DFT results

Crystal; Space group; Case; Functional; Remark; Result
HgCs2Po2; No. 12; -; PET-MAD-S 1.6 (machine-learned potential); "doubtful: it relaxed to a cell whose proportions differ from the given one's by over 8%; without LO-TO splitting"; highest optical phonon frequency at Γ 172 cm-1
A15 SnMo3; No. 223; -; r2SCAN meta-GGA; -; "electron-phonon coupling parameter 0.470; electron mean free path at room temperature 5.689 nm"
AuGeSb; No. 198; -; DFT (PBEsol); -; mean atomic volume 21.8 A^3/atom
La2Ba2O2S3; No. 12; -; HSE06 hybrid DFT; -; formation energy from the elements -2.72 eV per atom
Pb2Sb2O4BrCl; No. 38; -1.6% strain applied along the [001] axis; HSE06 hybrid DFT; -; calculated Eg (direct) 2.771 eV
AuRbCsP; No. 11; -; r2SCAN meta-GGA; doubtful; "average electronic part of the relative permittivity 6.057; directionally averaged long-wavelength refractive index 2.461"
ZnTi2La; No. 99; -; AM05; -; formation energy from the elements 0.02 eV per atom
Ti4RuAg; P4/mmm; -; PET-OMat-S (machine-learned potential); -; bulk modulus B 126 GPa
ZnPt2Mg; No. 123; -; r2SCAN meta-GGA; -; "density ρ 13.56 g/cm³; average nearest-neighbor distance ⟨dNN⟩ 2.697 Å; unit cell dimension a 4.082 Å; c-axis length 3.528 Å; average distance from the Zn site to its 12 nearest neighbors 2.760 Å"
C5N4; No. 161; external pressure of 1.5 GPa; MACE-MPA-0+D3(BJ) (machine-learned potential); -; lowest Γ-point phonon frequency excluding acoustic modes (imaginary reported as negative) -29.92 cm-1
α-titanium; -; -; HSE06 hybrid DFT; -; "DOS within ~0.2 eV of EF 0.551 states/eV per atom; mean Fermi speed 4.328 10⁵ m/s"
Ir2Zr2La; No. 139; -; optB88-vdW; -; formation energy from the elements -0.86 eV per atom